{"compound": "ordered GeTe₀.₂₅S₀.₇₅", "space_group": "R3m", "method": "GGA-PBE", "highest zone-centre vibration of the computed cell [cm⁻¹]": 306.3}
{"compound": "TaNbTeSe7", "space_group": "P1", "method": "SevenNet-0 (machine-learned potential)", "highest zone-centre vibration of the computed cell [cm⁻¹]": 204.7, "energy of mixing from TaNbTe8 and TaNbSe8 in the P422 structure [meV/atom]": -15.32}
{"compound": "AlB3N4", "space_group": "P-43m", "method": "GGA-PBEsol", "highest zone-centre vibration of the computed cell [cm⁻¹]": 1019, "energy of mixing from BN and AlN in the F-43m structure [meV/atom]": 299.8}
{"compound": "CaAu₂O₄", "space_group": "I4₁/a", "method": "revPBE", "highest zone-centre vibration of the computed cell [cm⁻¹]": 575.1}
{"compound": "Si3Ge", "space_group": "P-4m2", "method": "GGA-PBEsol", "highest zone-centre vibration of the computed cell [cm⁻¹]": 485.7}
{"compound": "Cd4Se3Te", "space_group": "Pmm2", "method": "GGA-PBE", "highest zone-centre vibration of the computed cell [cm⁻¹]": 174.2}
{"compound": "ordered RbSnCl₂.₅Br₀.₅", "space_group": "Cmmm", "method": "PET-OMat-S (machine-learned potential)", "highest zone-centre vibration of the computed cell [cm⁻¹]": 219.2}
{"compound": "Mg₃SiGe₂N₆", "space_group": "P31m", "method": "GGA-PBE", "highest zone-centre vibration of the computed cell [cm⁻¹]": 969.1, "energy of mixing from MgGeN2 and MgSiN2 in the P3m1 structure [meV/atom]": -7.252}
{"compound": "Si₅C₃", "space_group": "P4̄3m", "method": "GGA-PBEsol", "highest zone-centre vibration of the computed cell [cm⁻¹]": 666.5}
{"compound": "ordered PbSe₀.₅S₀.₅", "space_group": "P4/mmm", "method": "rSCAN", "highest zone-centre vibration of the computed cell [cm⁻¹]": 95.86, "energy of mixing from PbS and PbSe in the Fm-3m structure [meV/atom]": 13.75}
{"compound": "HfZrPtS₆", "system": "isolated sheet", "method": "PET-MAD-S 1.6 (machine-learned potential)", "highest zone-centre vibration of the computed cell [cm⁻¹]": 326.3}
{"compound": "ordered GaSb₀.₂₅As₀.₅P₀.₂₅", "space_group": "P4̄2m", "method": "PBEsol+D3(BJ)", "highest zone-centre vibration of the computed cell [cm⁻¹]": 346.0}
{"compound": "Ir₄Pt₂CoNiSi₈", "space_group": "Cm", "method": "SevenNet-l3i5 (machine-learned potential)", "highest zone-centre vibration of the computed cell [cm⁻¹]": 398.4, "energy of mixing from Ir2PtNiSi4 and Ir2PtCoSi4 in the Pm structure [meV/atom]": -2.478}
{"compound": "AlIn3N4", "space_group": "Pm-3m", "method": "PBE+D3", "highest zone-centre vibration of the computed cell [cm⁻¹]": 533.9}
{"compound": "RuTeSe", "space_group": "P2₁3", "method": "r²SCAN", "highest zone-centre vibration of the computed cell [cm⁻¹]": 252.7, "energy of mixing from RuTe2 and RuSe2 in the Pa-3 structure [meV/atom]": 10.78}
{"compound": "ordered AlSb₀.₅As₀.₅", "space_group": "P4̄m2", "method": "GGA-PBE", "highest zone-centre vibration of the computed cell [cm⁻¹]": 360.4, "energy of mixing from AlAs and AlSb in the F-43m structure [meV/atom]": 32.70}